BaNCSCl (P2_1/m, No. 11), (010)-oriented surface, 4.6 Å thick film
functional: PBE
remark: doubtful: it includes the strain energy of another functional's geometry
γ_surf: 0.2 J/m2

zinc blende ZnS (F-43m, No. 216), (110)-oriented surface, 7.6 Å thick film
functional: LDA
remark: doubtful: it includes the strain energy of another functional's geometry
γ_surf: 0.7 J/m2

C40 CrSi2, (0001)-oriented surface, 8.5 Å thick film
functional: PBEsol
remark: doubtful: it includes the strain energy of another functional's geometry
γ_surf: 2.2 J/m2

t-ZrO2, (100)-oriented surface, 5.4 Å thick film
functional: PBE
γ_surf: 1.6 J/m2
lab value: ZrO2 (tetragonal, P42/nmc): mean surface energy 0.9 J/m² (powder, nanostructure, surface enthalpy, nanocrystalline, area from XRD crystallite size, oxide melt solution calorimetry)

delta-AuSn, (10-10)-oriented surface, 11.3 Å thick film
functional: PET-OMat-S (machine-learned potential)
γ_surf: 0.5 J/m2

WGeSi (I4mm, No. 107), (100)-oriented surface, 4.9 Å thick film
functional: PBE
γ_surf: 2.0 J/m2

reidite (ZrSiO4), (001)-oriented surface, 10.5 Å thick film
functional: LDA
remark: doubtful: it includes the strain energy of another functional's geometry
γ_surf: 1.4 J/m2

CsNC (Amm2, No. 38), (010)-oriented surface, 11.5 Å thick film
functional: LDA
remark: doubtful: it includes the strain energy of another functional's geometry
γ_surf: 0.2 J/m2

CdZnSSe (P3m1, No. 156), (11-20)-oriented surface, 4.1 Å thick film
functional: PBEsol+D3(BJ)
remark: doubtful: it includes the strain energy of another functional's geometry
γ_surf: 0.5 J/m2

TiPtSi2 (P2_1/m, No. 11), (010)-oriented surface, 7.4 Å thick film
functional: PBEsol
γ_surf: 1.9 J/m2

Sn2AsI (R-3m, No. 166), (11-20)-oriented surface, 4.2 Å thick film
functional: PBE
remark: doubtful: it includes the strain energy of another functional's geometry
γ_surf: 0.2 J/m2

Ni3In (Pm-3m), (111) surface, 8.6 Å film
functional: RPBE
remark: doubtful: it includes the strain energy of another functional's geometry
γ_surf: 1.2 J/m2

HfSiO4 (Cmmm, No. 65), (010)-oriented surface, 6.5 Å thick film
functional: SevenNet-0 (machine-learned potential)
γ_surf: 0.9 J/m2

Na3As-type Na3Sb, (0001)-oriented surface, 19.1 Å thick film
functional: r2SCAN
γ_surf: 0.3 J/m2

SiO2 (I-4), (110) surface, 6.3 Å film
functional: Vashishta (force field)
γ_surf: 0.3 J/m2
lab value: SiO2 (phase not stated): mean surface energy 0.2577 J/m² (powder, filler surface in air, sum of dispersion and polar components, gravimetric wetting measurement)

In2GaAlSb4 (Cm, No. 8), (010)-oriented surface, 4.5 Å thick film
functional: PBE
γ_surf: 0.3 J/m2

hexagonal Na3P (P63/mmc), (0001) surface, 8.8 Å film
functional: PET-MAD-S 1.6 (machine-learned potential)
γ_surf: 0.4 J/m2

TiTaSi2 (Immm, No. 71), (100)-oriented surface, 7.1 Å thick film
functional: PBEsol
remark: doubtful: it includes the strain energy of another functional's geometry
γ_surf: 2.3 J/m2

ordered Hf0.5Zr0.5Si (Pmc2_1, No. 26), (010)-oriented surface, 15.9 Å thick film
functional: MACE-MPA-0 (machine-learned potential)
γ_surf: 2.2 J/m2

ordered Hf0.5Ti0.5Si2 (F222, No. 22), (110)-oriented surface, 6.3 Å thick film
functional: PET-MAD-S 1.6 (machine-learned potential)
γ_surf: 2.3 J/m2

Pb5SSe4 (I4/mmm), (110) surface, 12.1 Å film
functional: PW91
remark: doubtful: it includes the strain energy of another functional's geometry
γ_surf: 0.2 J/m2

CsHClF (Ima2), (010) surface, 10.3 Å film
functional: PBEsol
γ_surf: 0.1 J/m2

MgGeN2 (R3m, No. 160), (11-20)-oriented surface, 6.4 Å thick film
functional: r²SCAN+D3(BJ)
remark: doubtful: it includes the strain energy of another functional's geometry
γ_surf: 1.6 J/m2

GaAlNP (P3m1, No. 156), (11-20)-oriented surface, 7.0 Å thick film
functional: PET-OMat-S (machine-learned potential)
γ_surf: 0.3 J/m2

SrCu2O3 (Cmmm), (100) surface, 3.9 Å film
functional: PBEsol
γ_surf: 1.0 J/m2

In2NP (P3m1, No. 156), (11-20)-oriented surface, 7.8 Å thick film
functional: PET-MAD-S 1.6 (machine-learned potential)
γ_surf: 0.5 J/m2

MgSiP2 (R-3m, No. 166), (10-10)-oriented surface, 7.1 Å thick film
functional: PET-OMat-S (machine-learned potential)
γ_surf: 0.8 J/m2

Co3Ge2 (P-6m2, No. 187), (11-20)-oriented surface, 3.9 Å thick film
functional: PBE
remark: doubtful: it includes the strain energy of another functional's geometry
γ_surf: 1.2 J/m2

NiAs-type MgTe (P63/mmc), (10-10) surface, 7.3 Å film
functional: AM05
γ_surf: 0.5 J/m2

Cd3SeTe2 (Imm2, No. 44), (010)-oriented surface, 20.2 Å thick film
functional: LAK
remark: doubtful: it includes the strain energy of another functional's geometry
γ_surf: 0.3 J/m2

NdRh2Si2 (I4/mmm, No. 139), (100)-oriented surface, 6.0 Å thick film
functional: PBE
remark: doubtful: it includes the strain energy of another functional's geometry
γ_surf: 1.9 J/m2

TaWMo (Fmm2, No. 42), (100)-oriented surface, 4.8 Å thick film
functional: r2SCAN
remark: doubtful: it includes the strain energy of another functional's geometry
γ_surf: 3.7 J/m2